{"formula": "Ni9ZnSb2", "sg": "P4/mmm", "xc": "r2SCAN+SOC", "calculated bandgap energy [eV]": 0.0}